Computed values

Q: What does harmonic transition-state theory on optB88-vdW//rev-vdW-DF2 give for SiH(CH3)3* dissociation to SiH(CH3)2* + CH3* on CH3-precovered Ru(0001) (5.9 CH3 nm⁻²) (supercell area of 1.02 nm²) (remark: the same calculation in rev-vdW-DF2 missed its lab check on clean surfaces' barriers; an adsorbed state may be short-lived; only an estimate, as no saddle converged; may be too fast, as any rise to the separated fragments isn't counted)?
A: The log10 of the forward rate constant in s⁻¹ at 200 °C is 3.4, the log10 of the forward rate constant in s⁻¹ at 300 °C is 4.7 and the log10 of the forward rate constant in s⁻¹ at 400 °C is 5.6.

Q: What does harmonic transition-state theory on optB88-vdW//rev-vdW-DF2 give for the elementary step BH2OC(CH3)(CHC(CH3)(O))(ads) → acac(ads) + BH2(ads) on the Ir(100) surface (acac: acetylacetonate) (remark: the same calculation in rev-vdW-DF2 missed its lab check on barriers; a bond is so stretched that an adsorbate may be little more than its pieces; a lower, chelated state may have been missed; the barrier may be far too high, as the path may not begin at the reactant's lowest pose; a reactant or product has no intact minimum; further bonds break past the saddle)?
A: The log10 of the forward rate constant in s⁻¹ at 200 °C is -0.5, the log10 of the forward rate constant in s⁻¹ at 300 °C is 2.0 and the log10 of the forward rate constant in s⁻¹ at 400 °C is 3.7.

Q: What does harmonic transition-state theory on r²SCAN+rVV10//rev-vdW-DF2 give for the reaction CH2CHCC* → CHCHCC* + H* on Rh(100) (remark: the same calculation in rev-vdW-DF2 missed its lab check on barriers)?
A: The log10 of the forward rate constant in s⁻¹ at 200 °C is 10.1, the log10 of the forward rate constant in s⁻¹ at 300 °C is 10.6, the log10 of the forward rate constant in s⁻¹ at 400 °C is 11.0 and the lg(k_rev/s⁻¹) at 300 °C, site-normalised, unit coverages is 8.3.